Calculated properties

C8H8OSe2 in P-1, at a pressure of 2 GPa; DD-r2SCANH; calculated smallest valence-to-conduction band gap at the same k-point 3.442 eV